Computed values

crystal  functional  remark  share of linked metal-oxygen polyhedra that share a corner [%]  share of linked metal-oxygen polyhedra that share an edge [%]  share of linked metal-oxygen polyhedra that share a face [%]
a-In-Si-O with an In:Si atomic ratio of 14:1  r2SCAN  a learned potential made the glass; not checked against measurements  68  31  1